DFT results

K2B2VO6 (R-3m) by PBE+U -> volume 12.3 Å³ per atom